Calculated properties

When a Rh-on-Y substitution in YAG (Y3Al5O12) is calculated with r2SCAN (remark: the spin is unsure), the local magnetic moment on the Rh atom in charge state 0, within its PAW sphere is 1.59 μB and the local magnetic moment on the Rh atom in charge state -1, within its PAW sphere is 2.45 μB.